Simulation summary

Compound & Space group & System & Theory & Result \\
\hline
PtNi₃GeSi₃ & Pm & at 2 GPa & PBEsol & lattice parameter a 5.249 angstrom; unit-cell parameter b 3.424 angstrom; cell parameter along the c axis 5.704 angstrom; crystal density 8.554 g/cm^3; mean nearest-neighbour distance 2.311 angstrom; smallest first-neighbour distance of nickel 2.286 angstrom \\
Sn₃TeSe₅ & P3m1 & on the lattice of Pt3TeSe5 & PBE+D3(BJ) & density of states within about 0.2 eV of the Fermi energy 0.291 states/eV per atom \\